the CaZnSbH(11-20) surface (R3m) (8.6 Å slab) was studied in hybrid DFT (HSE06), where its computed energy band gap equals 1.86 eV.
Within DFT (LDA), the (001) surface plane of Ag-Sn-Bi compound AgSn2Bi (Cmcm) (17.1 Å slab) is found to have a computed energy band gap of 0.00 eV.
A 2D sheet of SnPt3S4Se4 (Cm) (layer count 2) was studied in HSE06+D3(BJ), where its computed energy band gap equals 1.29 eV.
Within r2SCAN+SOC, the (010) surface plane of Ca-Pt-Au compound Ca2PtAu (Amm2) (5.8 Å slab) is found to have a computed energy band gap of 0.00 eV.
Within hybrid DFT (HSE06), Sm2Mo2C3 (C2/m) is found to have a computed energy band gap of 0.00 eV.
Within vdW-DF2, the Np-Pt-In compound Np2Pt2In (P4/mbm) (remark: not the ground state) is found to have a computed energy band gap of 0.00 eV.
The (001) surface plane of Pt-Pd-Al compound Pt8PdAl2 (C2/m) (11.9 Å slab) was studied in WC, where its computed energy band gap equals 0.00 eV.
The (110) surface plane of indium tin selenide (InSn3Se4) (P4/mmm) (11.8 Å slab) was studied in hybrid DFT (HSE06), where its computed energy band gap equals 0.00 eV.
Within hybrid DFT (HSE06), the (100) surface plane of Y-Zn-Ga compound YZnGa3 (I4mm) (10.4 Å slab) is found to have a computed energy band gap of 0.00 eV.
The (100) surface of Sc2HfGe2 (P4/mbm) (14.2 Å film) was studied in HSEsol, where its computed energy band gap equals 0.00 eV.
Within DFT (PBEsol), lanthanum copper phosphide (LaCu2P2) (P4/nmm) is found to have a computed energy band gap of 0.00 eV.
Within HSE12s, calcium manganese bromide (Ca2MnBr6) (C2/m) is found to have a computed energy band gap of 5.08 eV.